Calculated properties

| formula | symmetry | system | functional | remark | result |
|---|---|---|---|---|---|
| Au7Pb | Fm-3m | - | WC | without LO-TO splitting | highest optical phonon frequency at Γ 160 cm^-1 |
| CHI3 | P63 | at 3 GPa | DD-r2SCANH | - | theoretical smallest direct gap 3.463 eV |
| RhCuF6 | Cm, monoclinic | - | HSE | - | highest spin magnetic moment among all atomic sites 1.183 μB |
| TaSn | F-43m | - | RPA@r2SCAN | - | formation energy per atom 1.61 eV per atom |
| Pd3NiAu2 | P4/mmm, tetragonal | spins antiparallel between neighbouring (110) planes | GGA-PBEsol | - | magnetization M 0.00 Bohr magnetons per atom |
| Zr4MoIr3 | I4/mmm, tetragonal | - | PET-OMat-S (machine-learned potential) | - | elastic stiffness constant C44 57.24 GPa; VRH Poisson's ratio 0.358; longitudinal sound velocity vl (polycrystalline) 4.659 km s⁻¹; shear sound speed (polycrystalline) 2.193 km s⁻¹; θD from the mean sound velocity 280.3 K |
| HfZrTi4Mo2C6 | Pm, monoclinic | - | r²SCAN | - | average of the 3 shortest interatomic distances from the Ti site 2.119 angstrom |
| VNO2F6 | Cmmm, orthorhombic | at a pressure of 0.5 GPa | HSE06+D3 | - | theoretical smallest direct gap 5.126 eV |